Compound, Space group, System, Theory, Result
ZnRuMnV, F-43m, "Ni at the Ru position (Ni_Ru), sublattice concentration 1/8", PBEsol+DMFT, largest long-lived d-shell local moment in the paramagnetic state 2.078 Bohr magnetons; largest instantaneous d-shell magnetic moment 2.742 Bohr magnetons
CaS2C2O6F6, R-3, "sheet, 1 layer", HSEsol, electron affinity χ 0.8 eV